Simulation summary

At the HSE06 ΔSCF on r2SCAN geometries level, the O atom (of those within 4 Å) whose 1s level changes most at an O vacancy holding one H (charge -1; with two electrons trapped on metals) in amorphous InGaZnO4 (cooled at 270 K/ps) (remark: not checked against measurements; a learned potential made the glass; without the cell's charged background, about 0.2 eV higher per unit of positive charge; most sites may ionize in a larger cell; some sites aren't minima in HSE06; most sites include a lasting rearrangement of the glass; most sites are probably less stable than at charge +1) shows a mean O 1s binding energy of 22 sites minus that of all O atoms in the defect-free film of -0.36 eV, a lowest of 22 site-resolved oxygen 1s binding-energy shifts, with the oxygen mean in the defect-free film taken as zero of -1.59 eV, a highest O 1s core-level shift among 22 sites, relative to the mean O 1s binding energy of the defect-free film of 0.81 eV, an O 1s XPS binding energy shift from the oxygen average of the defect-free film, mean of the 3 sites coordinated to 1 In and 2 Ga of -0.06 eV and an O 1s BE shift vs. the defect-free film's O mean (average of the 3 sites with 1 In, 1 Ga, and 1 Zn nearest neighbors) of -0.38 eV.